DFT results

At the ωB97M-V//ωB97X-D3(BJ) level, the gas-phase dissociative ionization e⁻ + InHI → InI + H⁺ + 2 e⁻ (remark: not checked against measurements) shows a 0 K thermochemical threshold energy of 14.36 eV.

At the ωB97X-D3(BJ) level, the transition state of the gas-phase ligand metathesis of RhF6 with AlCl3 yielding RhClF5 and AlCl2F (quartet path, step 2 of 2) shows a Rh–F separation for the bond that undergoes scission in the reaction of 2.29 angstrom, a Mayer bond order (MBO) of the Rh–F bond cleaved during the reaction of 0.28, an Al–Cl separation for the bond that undergoes scission in the reaction of 3.44 angstrom, a Mayer bond order (MBO) of the Al–Cl bond cleaved during the reaction of 0.02, a rhodium–chlorine distance for the bond that the reaction forms of 2.99 angstrom and a Mayer bond order of the Rh–Cl bond formed in the reaction of 0.37.

At the rev-vdW-DF2 level, the sublimation 1/2 Zn2(C5Me5)2(s) → ZnC10H15(g) (molecular crystal, space group P-1, 2 formula units per primitive cell) (remark: this method missed its lab check on differences between like compounds) shows a change in zero-point vibrational energy (ZPVE) upon sublimation of -5.3 kJ mol⁻¹.

At the LAK level, PdAl2 (Fm-3m) (r2SCAN structure) shows a Sharvin conductance per unit area through the (001) plane of 0.964 ×10¹⁵ S/m², a Sharvin conductance per unit area through the (110) plane of 0.925 ×10¹⁵ S/m² and a Sharvin conductance per unit area through the (111) plane of 0.975 ×10¹⁵ S/m².

According to ωB97M-V//ωB97X-D3(BJ), the gas-phase dissociation GeH(OH)⁻ → GeH + OH⁻ (remark: not checked against measurements) has a dissociation energy (T = 0 K) of 3.06 eV.

According to HSE06 on r²SCAN+rVV10 geometries, rock-salt AlN co-doped with 12.5 at.% Zn and 12.5 at.% Si (cation basis) (0 GPa, Al36Zn6Si6N48 quasirandom supercell, single configuration) (remark: the same calculation in r2SCAN+rVV10 missed its lab check) has a total energy difference with respect to the wurtzite phase of 421.7 meV per formula unit.

At the r2SCAN meta-GGA level, an O atom (bonded to 4 Ga; 3.16 Å from the defect) at an O vacancy holding one H (charge -1; as H on metal; the missing O was bonded to 3 Ga; nearest metals Ga at 1.7 Å, Ga at 1.9 Å, Ga at 2.3 Å, Ga at 3.4 Å and Ga at 3.6 Å) in Ga2O3 in the amorphous phase (remark: not checked against measurements; a learned potential made the glass; metals trap two of the electrons, and in HSE06 such forms are almost never as stable as charge +1; without the cell's charged background, about 0.2 eV higher per unit of positive charge; with the core hole its sign may differ) shows an initial-state O 1s core-level shift (CLS) from the mean O binding energy in the defect-free film of -0.02 eV and an initial-state ΔBE(O 1s) vs. the same atom without the defect of -0.32 eV.

At the transition-state theory on optB88-vdW//r²SCAN+rVV10 level, the reaction OctSH → C8H17S* + H* (by S-H scission, opening one of the surface's Si-O bonds; OctSH = 1-octanethiol) on methylated a-SiO2 slab modeling SiOCH, bearing 2.8 Si-CH3 groups and 1.4 OH groups per nm² (2.90 nm² periodic slab, gas held at 10 Pa) (remark: r2SCAN+rVV10 missed its lab check on sticking probabilities; one patch of a glass that a learned potential made; the slab may have a lower form) shows an Arrhenius activation energy Ea with the adsorbed state as initial state, T = 250 °C of 1.41 eV, a log10 of the surface reaction rate constant relative to the adsorbed state, k in s⁻¹, T = 250 °C of -1.2, a lg(k_rev/s⁻¹), T = 250 °C of 4.4 and a log10 of the forward rate per site in s⁻¹ at 250 °C, ignoring the reverse reaction of -5.8.